Calculated properties

Nb4WSi3 (I4/mcm) by DFT (r2SCAN) → interband ε_2 at 0.5 eV 65, interband ε_2 at 0.75 eV 47, interband ε_2 at 1 eV 41, interband ε_2 at 1.25 eV 31, interband ε_2 at 1.5 eV 33, interband ε_2 at 2 eV 25
AgTe (C2/m) by r2SCAN+rVV10 → real dielectric function ε_1(633 nm) 0.72, imaginary permittivity ε″ at 633 nm 3.8
MgTi3V5O16 (P1) by hybrid DFT (HSE06) → highest V on-site moment magnitude within atom-centered spheres 1.45 Bohr magnetons
Nd2Te4O11 (C2/c) by hybrid DFT (HSE06) (remark: 4f levels left out) → calculated E_gap 4.65 eV
orthorhombic Zn10Cu2Ca (Fmmm, orthorhombic) by DFT (r2SCAN) → cell volume per atom 14.8 Å³ per atom
VP4O12 (P21) by r2SCAN+U → energy above the convex hull 20 meV per atom, density ρ 2.47 g/cm3
cubic MnFe2Ge (F-43m, cubic) by DFT (r2SCAN) → Fe 3d contribution to N(E_F) in states per eV per Fe atom 0.56, Mn 3d contribution to N(E_F) in states per eV per Mn atom 0.59, Ge 4s contribution to N(E_F) in states per eV per Ge atom 0.050, Ge 4p contribution to N(E_F) in states per eV per Ge atom 0.25
monoclinic TiTl4S4 (P2_1/c, monoclinic) by r2SCAN+rVV10 → EFG V_zz (Ti) 0.86 ×10²¹ V/m², EFG asymmetry (Ti) 0.63, magnitude of e²qQ/h at the Ti site 5.12 MHz, highest-frequency Ti NQR line 1.05 MHz
rhombohedral MgCoTiP3O12 (R3c, rhombohedral) by hybrid DFT (HSE06) → calculated E_gap 3.04 eV
TaCoNiGa (F-43m) by DFT (r2SCAN) → Ta 5d contribution to N(E_F) in states per eV per Ta atom 0.51, Co 3d contribution to N(E_F) in states per eV per Co atom 0.47, Ni 3d contribution to N(E_F) in states per eV per Ni atom 0.60, Ga 4s contribution to N(E_F) in states per eV per Ga atom 0.009, Ga 4p contribution to N(E_F) in states per eV per Ga atom 0.11
monoclinic Zn2MnP2O8 (P2_1/c, monoclinic) by r2SCAN+U → magnetization M 0.00 Bohr magnetons per atom
monoclinic Y3LiSi2O8F2 (C2/c, monoclinic) by DFT (r2SCAN) → EFG V_zz (Li) 0.27 ×10²¹ V/m², EFG asymmetry (Li) 0.09, magnitude of e²qQ/h at the Li site 0.264 MHz, highest-frequency Li NQR line 0.132 MHz, EFG V_zz (Si) 2.38 ×10²¹ V/m², EFG asymmetry (Si) 0.44
YMgGa4 (Immm) by DFT (r2SCAN) → C_abs/V of a small sphere in water (400–700 nm) 9.3 μm²/μm³, C_abs/V of a small sphere in water (700–1350 nm) 3.6 μm²/μm³
rhombohedral ScCu3Te3 (R-3, rhombohedral) by DFT (r2SCAN) → ⟨q_Bader⟩(Cu) 0.23 e, ⟨q_Bader⟩(Sc) 1.65 e, ⟨q_Bader⟩(Te) -0.77 e
tetragonal IrNdSi3 (I4mm, tetragonal) by DFT (r2SCAN) → cell volume per atom 17.7 Å³ per atom
PaO2Cl (Cmcm) by hybrid DFT (HSE06) → calculated E_gap 4.36 eV
LaCo2In9 (P6/mmm) by DFT (r2SCAN) → average Bader volume of La 29.5 Å^3, average Bader volume of Co 15.0 Å^3, average Bader volume of In 23.7 Å^3
monoclinic Pt3Pd4Nb4 (C2/m, monoclinic) by DFT (r2SCAN) → Nb 4d PDOS per atom integrated over occupied states 4.2, occupied Nb 4d band centre relative to E_F -2.53 eV, Pd 4d PDOS per atom integrated over occupied states 9.2, occupied Pd 4d band centre relative to E_F -3.52 eV, Pt 5d PDOS per atom integrated over occupied states 8.8, occupied Pt 5d band centre relative to E_F -3.76 eV
orthorhombic Mg6Ca6Ba (Immm, orthorhombic) by DFT (r2SCAN) → Ba 5d contribution to N(E_F) in states per eV per Ba atom 1.35, Ca 3d contribution to N(E_F) in states per eV per Ca atom 0.84
tetragonal Au5AgSb (P4/mmm, tetragonal) by DFT (r2SCAN) → formation energy from the elements 0.03 eV atom⁻¹
rhombohedral InCu8Mg3 (R3m, rhombohedral) by DFT (r2SCAN) → C_abs/V of a small sphere in water (400–700 nm) 21 μm²/μm³, C_abs/V of a small sphere in water (700–1350 nm) 3.0 μm²/μm³
hexagonal In3AgPt2Y3 (P-62m, hexagonal) by DFT (r2SCAN) → wavelength of the reflectance dip 440 nm, reflectance at the dip minimum 46 %
tetragonal Sn4Ag3PtBa2 (P-4m2, tetragonal) by DFT (r2SCAN) → shortest Ag–Sn bond length 2.74 Å, shortest Pt–Sn bond length 2.74 Å, shortest Ba–Pt bond length 3.65 Å
tetragonal AuNi3La2Ge4 (P-4m2, tetragonal) by DFT (r2SCAN) → L* value 74, redness (a*) -2, colour coordinate b* 6, C* 6